bare Cu(111) versus α-cristobalite SiO2(101) with 4.9 single silanols per nm², initial uptake of HfCl4 with no inhibitor, precursor at 10 Pa by transition-state theory on rev-vdW-DF2//r2SCAN+rVV10 (no better than guessing on published processes) (remark: this method missed its lab check on sticking probabilities; first steps on ideal surfaces, not a film's selectivity; the limits are for a further step that takes 1 s or no time; this approach missed its lab check on selectivity; uptake on hydroxylated cristobalite may be too high) => lower limit of log10 of the uptake rate on Cu(111) over that on hydroxylated cristobalite (150 °C) -8.8, lower limit of log10 of the uptake rate on Cu(111) over that on hydroxylated cristobalite (250 °C) -10.2, lower limit of log10 of the uptake rate on Cu(111) over that on hydroxylated cristobalite (350 °C) -10.9, upper limit of log10 of the uptake rate on Cu(111) over that on hydroxylated cristobalite (150 °C) 0.0, upper limit of log10 of the uptake rate on Cu(111) over that on hydroxylated cristobalite (250 °C) 0.0, upper limit of log10 of the uptake rate on Cu(111) over that on hydroxylated cristobalite (350 °C) 0.1